Crystal & Space group & Functional & Result \\
\hline
tetragonal Co$_5$Si$_2$B & I4/mcm, #140 & r²SCAN & site moments (Si) -0.04 μB; site moments (B) -0.05 μB \\
orthorhombic Ta$_5$NiRu$_6$ & Immm, #71 & r²SCAN & resistivity times mean free path along worst axis 35.5 ×10⁻¹⁶ Ω m² \\